Calculated properties

When the band of the C-C stretch of CH bonded to two C and Hf (mixed with the bend of CH bonded to two C and Hf; C-C stretch of CH3 bonded to C; the highest in wavenumber of 3 such; 2 modes per cell) at the reacting site after the step O-H* + Hf(MeCp)2Me(OMe) → O-Hf(MeCp)2Me* + MeOH on (101) surface of α-cristobalite SiO2 with 4.9 Q³ silanols/nm² (1.6 nm² per periodic cell) is calculated with rev-vdW-DF2 (remark: not checked against measurements; the product may have lower forms), the integrated IR absorption intensity per cell, polarised along the surface normal is 1.6 km/mol.